Simulation summary

[ωB97M-V//ωB97X-D3(BJ)] gaseous Mo(CO)5(OH2), name: aquapentacarbonylmolybdenum: ΔE for cation relaxation from the neutral equilibrium structure = -0.43 eV, E_anion(relaxed, weakly bound fragments) − E_anion(neutral geometry) = -0.52 eV
[ωB97M-V//ωB97X-D3(BJ)] gaseous Si(O)H(OH), name: hydrido(hydroxo)oxosilicon: ΔE for cation relaxation from the neutral equilibrium structure = -0.49 eV
[ωB97M-V//ωB97X-D3(BJ)] gaseous Sn(SiH3)2, name: bis(silyl)tin: ΔE_relax (cation, neutral geometry → rearranged cation geometry) = -0.91 eV, anion relaxation energy (E_relaxed − E_neutral geometry) = -0.15 eV
[ωB97M-V//ωB97X-D3(BJ)] gaseous Mo(C4H6)(CO)4, name: (butadiene)tetracarbonylmolybdenum: ΔE for cation relaxation from the neutral equilibrium structure = -0.32 eV, energy of the rearranged anion minimum relative to the vertically formed anion = -0.29 eV
[ωB97M-V//ωB97X-D3(BJ)] gaseous In(CF3)2, name: bis(trifluoromethyl)indium: ΔE for cation relaxation from the neutral equilibrium structure = -1.15 eV, anion relaxation energy (E_relaxed − E_neutral geometry) = -0.61 eV
[ωB97M-V//ωB97X-D3(BJ)] gaseous InBr2I, name: dibromoiodoindium: ΔE for cation relaxation from the neutral equilibrium structure = -0.47 eV, anion relaxation energy (E_relaxed − E_neutral geometry) = -1.22 eV
[ωB97M-V//ωB97X-D3(BJ)] gaseous OsI3, name: osmium triiodide: ΔE for cation relaxation from the neutral equilibrium structure = -0.22 eV, anion relaxation energy (E_relaxed − E_neutral geometry) = -0.50 eV
[ωB97M-V//ωB97X-D3(BJ)] gaseous InH2(SiMe3), name: dihydrido(trimethylsilyl)indium: energy change on geometry relaxation after vertical ionization of the neutral (cation breaks into loosely associated fragments) = -1.92 eV, anion relaxation energy (E_relaxed − E_neutral geometry) = -0.21 eV
[ωB97M-V//ωB97X-D3(BJ)] gaseous GeMe3(OtBu), name: (tert-butoxy)trimethylgermane: ΔE for cation relaxation from the neutral equilibrium structure = -0.48 eV
[ωB97M-V//ωB97X-D3(BJ)] gaseous SnMe(SiH3), name: methyl(silyl)tin: ΔE_relax (cation, neutral geometry → rearranged cation geometry) = -0.97 eV, anion relaxation energy (E_relaxed − E_neutral geometry) = -0.10 eV
[ωB97M-V//ωB97X-D3(BJ)] gaseous CuCp(py), name: (cyclopentadienyl)(pyridine)copper: ΔE for cation relaxation from the neutral equilibrium structure = -0.10 eV, anion relaxation energy (E_relaxed − E_neutral geometry) = -0.23 eV
[ωB97M-V//ωB97X-D3(BJ)] gaseous Mo(C2H4), name: (ethylene)molybdenum: ΔE for cation relaxation from the neutral equilibrium structure = -0.58 eV